| Crystal | Case | Method | Remark | Result |
|---|---|---|---|---|
| GaN (wurtzite), Gd content 8.33% of cation sites | (0001) film at +3% biaxial strain, one quasi-random Ga44Gd4N48 cell, single domain | r²SCAN+rVV10 | not checked against measurements | elastic modulus C11 276 GPa; elastic modulus C12 97 GPa; elastic modulus C13 93 GPa; elastic modulus C33 293 GPa; elastic modulus C44 92 GPa |
| zinc-blende SiC (3C, F-43m) containing 7.6×10²⁰ Bi atoms/cm³ in place of 1.56% of the Si atoms | periodic array of neutral dopants, at the undoped r2SCAN lattice, no spin-orbit coupling | TASK on r²SCAN geometries | the same calculation in HSE06 missed its lab check | calculated carrier-induced bandgap shift at matched electron density (undoped host, uniform neutralising background) -0.023 eV; conductivity effective mass of the undoped host with an equal electron concentration in jellium 0.321 mₑ; unscreened plasma energy E_p of the undoped host with an equal conduction-electron density on a uniform positive background 1.80 eV |